{"compound": "orthorhombic TeO₃", "space_group": "Pnna, orthorhombic", "method": "PET-OMAD-S (machine-learned potential)", "energy relative to the R-3c structure [meV/atom]": 2.93}